{"formula": "Mo substituting for one Ir atom 4.6 Å beneath the stepped Ir(211) surface", "xc": "rev-vdW-DF2", "height of Mo above the clean surface's top atoms [Å]": -4.59, "displacement of Mo from the lattice site [Å]": 0.01, "distance from Mo to the nearest Ir [Å]": 2.70, "Bader charge of Mo [e]": 1.07, "largest displacement of a host atom [Å]": 0.03}
{"formula": "Mo in place of one Si atom 5.4 Å below the Si-terminated C49-TiSi2(021) surface", "case": "axes a < c < b", "xc": "rev-vdW-DF2", "remark": "the real surface would probably be partly covered by its own adatoms", "height of Mo above the clean surface's top atoms [Å]": -5.68, "displacement of Mo from the lattice site [Å]": 0.60, "distance from Mo to the nearest Si [Å]": 2.60, "distance from Mo to the nearest Ti [Å]": 2.62, "Bader charge of Mo [e]": -0.16, "largest displacement of a host atom [Å]": 0.31}